Computed values

| Compound | Symmetry | Case | Theory | Remark | Result |
|---|---|---|---|---|---|
| Pt4PdS8 | R-3m | neutral S vacancy (3-fold site), 26-atom cell | r2SCAN | - | mean outward shift of the defect site's first shell of neighbours 0.019 Å; largest shift of a host atom 0.035 Å |
| Ta2NbNi3Al6 | Cm | neutral Ni-on-Al antisite (site 1 of 6), 36-atom cell | r2SCAN | doubtful: the result may have an error that comes from the set-up or the analysis | mean outward shift of the defect site's first shell of neighbours -0.142 Å |
| O₃Pd₂ | Cmmm | neutral vacant Pd site (site 2 of 3), 30-atom supercell | r2SCAN | - | mean outward shift of the defect site's first shell of neighbours 0.008 Å; largest shift of a host atom 0.079 Å |
| Au₄In₃Sb | I4/mmm | neutral Au-on-Sb antisite, 32-atom supercell | r2SCAN | - | mean outward shift of the defect site's first shell of neighbours -0.057 Å; largest shift of a host atom 0.084 Å |
| O₉Sr₃Ta₂Ti | P-3m1 | neutral vacant Sr site (site 2 of 2), 30-atom supercell | r2SCAN | - | mean outward shift of the defect site's first shell of neighbours 0.042 Å; largest shift of a host atom 0.154 Å |
| Pd₄Sr₂Zn₅ | Fmmm | neutral vacant Pd site, 33-atom supercell | r2SCAN | - | mean outward shift of the defect site's first shell of neighbours -0.022 Å; largest shift of a host atom 0.119 Å |
| B₄Co₄MgSc | P4/mmm | neutral Co-on-B antisite (site 2 of 2), 40-atom supercell | r2SCAN | - | mean outward shift of the defect site's first shell of neighbours 0.079 Å; largest shift of a host atom 0.179 Å |
| As₂Ga₃In₄Sb₅ | P1 | neutral vacant In site (site 2 of 4), 28-atom supercell | PBEsol | - | mean outward shift of the defect site's first shell of neighbours -0.489 Å; largest shift of a host atom 2.808 Å |
| AsB₇P₄Sb₂ | Cm | neutral vacant B site (site 5 of 7), 28-atom supercell | r2SCAN | - | mean outward shift of the defect site's first shell of neighbours -0.030 Å; largest shift of a host atom 0.181 Å |
| Hf₃N₂Sn | P6₃/mmc | neutral vacant Hf site (3-fold site), 36-atom supercell | r2SCAN | - | mean outward shift of the defect site's first shell of neighbours 0.042 Å; largest shift of a host atom 0.111 Å |
| IrMgO₆Zn₂ | R3 | neutral Zn-on-Ir antisite, 40-atom supercell | r2SCAN | - | mean outward shift of the defect site's first shell of neighbours 0.121 Å; largest shift of a host atom 0.335 Å |
| ScSe₇Y₄ | Cm | neutral vacant Y site (site 1 of 4), 36-atom supercell | r2SCAN | - | mean outward shift of the defect site's first shell of neighbours -0.034 Å; largest shift of a host atom 0.207 Å |
| K3AuSn4 | Pmmn | neutral Sn vacancy (site 2 of 2), 32-atom cell | r2SCAN | - | mean outward shift of the defect site's first shell of neighbours 0.000 Å; largest shift of a host atom 0.416 Å |
| RuRh2Ga3 | P-3m1 | neutral Ru vacancy, 36-atom cell | r2SCAN | - | mean outward shift of the defect site's first shell of neighbours -0.051 Å; largest shift of a host atom 0.065 Å |
| RhBi4 | C2/m | neutral Bi vacancy, 30-atom cell | r2SCAN | - | mean outward shift of the defect site's first shell of neighbours 0.258 Å; largest shift of a host atom 0.406 Å |
| Hf₂Ni₄Sb₄Zr | I-42m | neutral vacant Ni site, 33-atom supercell | r2SCAN | - | mean outward shift of the defect site's first shell of neighbours -0.034 Å; largest shift of a host atom 0.149 Å |
| Ag₂BiCs₄P | Amm2 | neutral vacant Bi site, 32-atom supercell | r2SCAN | - | mean outward shift of the defect site's first shell of neighbours -0.359 Å; largest shift of a host atom 0.539 Å |
| Pt₄Si₄Ti₃Zr | Pm | neutral vacant Ti site (site 1 of 3), 24-atom supercell | r2SCAN | - | mean outward shift of the defect site's first shell of neighbours -0.013 Å; largest shift of a host atom 0.114 Å |
| Ag₄AlSc₅ | P4/mmm | neutral Sc-on-Ag antisite (14-fold site), 40-atom supercell | r2SCAN | - | mean outward shift of the defect site's first shell of neighbours 0.034 Å; largest shift of a host atom 0.223 Å |
| AlN₆NbW₄ | P3m1 | neutral Al-on-W antisite (site 3 of 4), 48-atom supercell | PBEsol | - | mean outward shift of the defect site's first shell of neighbours -0.128 Å; largest shift of a host atom 0.280 Å |
| Pd6NiAg | P4/mmm | neutral Ni-on-Pd antisite (next to 2 Ag, 2 Ni and 8 Pd), 32-atom cell | PBEsol | - | mean outward shift of the defect site's first shell of neighbours -0.037 Å; largest shift of a host atom 0.062 Å |
| Fr₄IrO₄ | C2/m | neutral vacant O site, 36-atom supercell | r2SCAN | not the ground state | mean outward shift of the defect site's first shell of neighbours 0.234 Å; largest shift of a host atom 0.520 Å |
| Mo₃N₅TaW | P3m1 | neutral Ta-on-W antisite, 40-atom supercell | r2SCAN | - | mean outward shift of the defect site's first shell of neighbours 0.018 Å; largest shift of a host atom 0.075 Å |
| Mg2RhBiO6 | R3 | neutral Mg vacancy (site 2 of 2), 40-atom cell | r2SCAN | - | mean outward shift of the defect site's first shell of neighbours 0.134 Å; largest shift of a host atom 0.173 Å |
| Pb₃S₄Se₂Sn₃ | P3m1 | neutral vacant Pb site (site 1 of 3), 36-atom supercell | r2SCAN | - | mean outward shift of the defect site's first shell of neighbours 0.165 Å |
| HfIrMnRh | F-43m | neutral Rh-on-Mn antisite, 32-atom supercell | PBEsol | - | mean outward shift of the defect site's first shell of neighbours 0.080 Å; largest shift of a host atom 0.095 Å |
| Al₂Ca₆O | C2/m | neutral vacant Al site, 36-atom supercell | r2SCAN | - | mean outward shift of the defect site's first shell of neighbours 0.105 Å; largest shift of a host atom 0.198 Å |
| Cl₃CsMn | Pm-3m | neutral Cl-on-Mn antisite, 30-atom supercell | r2SCAN | - | mean outward shift of the defect site's first shell of neighbours 0.317 Å; largest shift of a host atom 0.360 Å |
| AgAu₂GaSc₄ | R-3m | neutral Ga-on-Ag antisite, 32-atom supercell | r2SCAN | - | mean outward shift of the defect site's first shell of neighbours -0.020 Å; largest shift of a host atom 0.032 Å |
| Ga4Al3P3As4 | Cm | neutral As-on-Al antisite (next to 1 As and 3 P), 28-atom cell | HSE06 | - | mean outward shift of the defect site's first shell of neighbours 0.129 Å; largest shift of a host atom 0.147 Å |
| Ba₂O₉V₅ | P4/mmm | neutral vacant Ba site, 32-atom supercell | r2SCAN | - | mean outward shift of the defect site's first shell of neighbours 0.003 Å; largest shift of a host atom 0.170 Å |
| Pd₃Pt₃Rh | R-3 | neutral vacant Rh site, 28-atom supercell | r2SCAN | - | mean outward shift of the defect site's first shell of neighbours -0.036 Å; largest shift of a host atom 0.052 Å |